compound & functional & remark & log10 k$_{fwd}$ (s⁻¹) at 200 °C & log10 k$_{fwd}$ (s⁻¹) at 300 °C & log10 k$_{fwd}$ (s⁻¹) at 400 °C & log10(k$_{rev}$/s⁻¹) at 300 °C, per site at unit coverages \\
\hline
the reaction CHCHCHCHCCHC* → CCHCHCHCCHC* + H* on Ni(111) & harmonic transition-state theory on r²SCAN+rVV10//rev-vdW-DF2 & the same calculation in rev-vdW-DF2 missed its lab check on barriers & 8.9 & 9.7 & 10.3 & 8.3 \\
reaction Ti(N(CH3)2)2(NH2)Cl* → Ti(N(CH3)2)2Cl* + NH2* on N/Ti-terminated TiN(100) & harmonic transition-state theory on r²SCAN+rVV10//rev-vdW-DF2 & the same calculation in rev-vdW-DF2 missed its lab check on barriers & -3.6 & -0.5 & 1.6 & 10.2 \\